Calculated properties

Zn6Ag2Mg (Immm) by r2SCAN => imaginary part of the interband dielectric function at 0.5 eV 87, imaginary part of the interband dielectric function at 0.75 eV 59, imaginary part of the interband dielectric function at 1 eV 35, imaginary part of the interband dielectric function at 1.25 eV 20, imaginary part of the interband dielectric function at 1.5 eV 19, imaginary part of the interband dielectric function at 2 eV 19
Zn2YbSrO2S2 (P3m1) by r2SCAN => imaginary part of the interband dielectric function at 3 eV 0.80, imaginary part of the interband dielectric function at 5 eV 2.6